ScNi8Au3 [No. 160], neutral gold vacancy (next to 1 Au, 12 Ni and 3 Sc), pure-element reservoirs, 36-atom supercell / r2SCAN meta-GGA / energy of formation 2.07 eV
Hf2ZrCr2N5 [R-3m], neutral N interstitial, 40-atom cell, from the pure elements / MACE-MPA-0 (machine-learned potential) / energy of formation 1.37 eV
Cd7ZnSe5Te3 [No. 6], neutral zinc-on-tellurium antisite (site 3 of 3), pure-element reservoirs, 32-atom supercell / SCAN+rVV10 (remark: doubtful: it includes the strain energy of another functional's geometry) / energy of formation 3.07 eV
In6N5As [No. 156], neutral nitrogen vacancy (site 3 of 5), pure-element reservoirs, 36-atom supercell / r2SCAN meta-GGA / energy of formation 1.97 eV
RbKMgH4 [No. 107], neutral potassium vacancy, pure-element reservoirs, 63-atom supercell / PET-OMat-S+D3(BJ) (machine-learned potential) / energy of formation 1.93 eV
Co8Ge [No. 139], neutral cobalt vacancy (next to 11 Co and 1 Ge), supercell of 27 atoms, under germanium-rich conditions / r2SCAN meta-GGA / energy of formation 1.57 eV
In4Ga3As7 [No. 1], neutral arsenic vacancy (site 2 of 7), pure-element reservoirs, 28-atom supercell / r²SCAN+D3(BJ) (remark: doubtful: it includes the strain energy of another functional's geometry) / energy of formation 3.22 eV
YPd3Se4 [No. 223], neutral hydrogen at an interstitial site, pure-element reservoirs, 32-atom supercell / PET-OMAD-S (machine-learned potential) / energy of formation 1.30 eV
CaY6Se8 [No. 225], neutral selenium vacancy (6-fold site), pure-element reservoirs, 60-atom supercell / MS0 (remark: doubtful: it includes the strain energy of another functional's geometry) / energy of formation 3.74 eV
TaFePt14 [No. 123], neutral oxygen at an interstitial site, pure-element reservoirs, 32-atom supercell / vdW-DF2 (remark: doubtful: it includes the strain energy of another functional's geometry) / energy of formation 3.57 eV
Ba4Ca5 [No. 139], neutral calcium vacancy (next to 6 Ba and 6 Ca), supercell of 27 atoms, under calcium-rich conditions / DFT (PBEsol) / energy of formation 0.97 eV
Ba2YZrO6 [No. 12], neutral oxygen vacancy (5-fold site), pure-element reservoirs, 30-atom supercell / r2SCAN meta-GGA / energy of formation -0.17 eV
Al3NP2 [No. 156], neutral phosphorus-on-aluminum antisite (site 2 of 6), pure-element reservoirs, 36-atom supercell / rSCAN / energy of formation 2.54 eV
Al4Hf2ZrC6 [R3m], neutral Zr-on-Hf antisite (site 1 of 2), 52-atom cell, from the pure elements / PET-OMAD-S (machine-learned potential) / energy of formation 0.14 eV
NbVF6 [No. 225], neutral interstitial fluorine, pure-element reservoirs, 32-atom supercell / r²SCAN-L (remark: not the ground state; doubtful: it includes the strain energy of another functional's geometry) / energy of formation -2.02 eV
Hf5CuZn4 [No. 123], neutral hafnium vacancy (site 1 of 3), pure-element reservoirs, 40-atom supercell / r²SCAN+SOC (remark: doubtful: it includes the strain energy of another functional's geometry) / energy of formation 2.02 eV
CuGe2P3 [Imm2], neutral P interstitial, 30-atom cell, from the pure elements / HSE06 hybrid DFT (remark: doubtful: it includes the strain energy of another functional's geometry) / energy of formation 3.29 eV
YScCu [No. 107], neutral yttrium-on-copper antisite, pure-element reservoirs, 27-atom supercell / r²SCAN+SOC (remark: doubtful: it includes the strain energy of another functional's geometry) / energy of formation 1.66 eV
Cd3Zn2S2Te3 [No. 8], neutral sulfur-on-tellurium antisite (next to 4 Cd), pure-element reservoirs, 30-atom supercell / DFT-LDA (remark: doubtful: it includes the strain energy of another functional's geometry) / energy of formation -0.75 eV
clinopyroxene NaInGe2O6, neutral oxygen vacancy (3-fold site), pure-element reservoirs, 40-atom supercell / HSE06 hybrid DFT / energy of formation 3.41 eV
Pt12AgZn3 [P4/mmm], neutral Pt vacancy (site 5 of 5), 32-atom cell, from the pure elements / MS0 (remark: doubtful: it includes the strain energy of another functional's geometry) / energy of formation 1.61 eV
Mg4Ta3MnN8 [R-3m], neutral Mg vacancy (site 2 of 2), 32-atom cell, from the pure elements / r²SCAN+rVV10 (remark: doubtful: it includes the strain energy of another functional's geometry) / energy of formation 2.17 eV
HfZr2 [P6/mmm], neutral Hf interstitial, 36-atom cell, Zr-rich / HSE06 hybrid DFT (remark: doubtful: it includes the strain energy of another functional's geometry) / energy of formation 5.21 eV
Hf3N [No. 182], neutral nitrogen vacancy, supercell of 24 atoms, under hafnium-rich conditions / PET-OMat-S (machine-learned potential) / energy of formation -0.07 eV
YLuSc2O6 [No. 146], neutral scandium vacancy (site 2 of 2), pure-element reservoirs, 40-atom supercell / PET-OMat-S (machine-learned potential) / energy of formation 12.83 eV
Sc2SbS [No. 160], neutral sulfur vacancy, pure-element reservoirs, 28-atom supercell / r2SCAN meta-GGA / energy of formation 4.93 eV
Ga4Al4NP7 [Cm], neutral O interstitial, 32-atom cell, from the pure elements / MACE-MPA-0 (machine-learned potential) / energy of formation -2.29 eV
Li2YBiTe4 [P2/m], neutral Li-on-Te antisite (next to 2 Bi, 3 Li and 1 Y), 32-atom cell, from the pure elements / r²SCAN+D3(BJ) / energy of formation 1.65 eV
MgMnAu14 [No. 123], neutral oxygen at an interstitial site, pure-element reservoirs, 32-atom supercell / r2SCAN meta-GGA (remark: doubtful: the cell's symmetry or starting geometry may have kept it from a lower structure) / energy of formation 1.12 eV
Na4NpO5 [No. 87], neutral neptunium-on-sodium antisite, pure-element reservoirs, 30-atom supercell / MACE-MPA-0 (machine-learned potential) / energy of formation -1.57 eV
PtAu2 [No. 164], neutral carbon at an interstitial site, supercell of 27 atoms, under platinum-rich conditions / rMS-RPBEl (remark: doubtful: it includes the strain energy of another functional's geometry) / energy of formation 2.82 eV
RuPt [R-3m], neutral Ru vacancy, 32-atom cell, Pt-rich / OFR2 (remark: doubtful: it includes the strain energy of another functional's geometry) / energy of formation 1.46 eV